First-principles data

* YMg2Al (space group P4/mmm): r2SCAN meta-GGA elastic tensor component C11 76.2 GPa, elastic tensor component C12 62.5 GPa, elastic tensor component C13 26.6 GPa, elastic tensor component C33 96.2 GPa, elastic tensor component C44 49.4 GPa, elastic tensor component C66 61.2 GPa
* Cu₂Pd₅Hf (space group I4/mmm): r2SCAN meta-GGA Bader volume averaged over Hf sites 12.3 Å3, Bader volume averaged over Pd sites 16.3 Å3, Bader volume averaged over Cu sites 11.2 Å3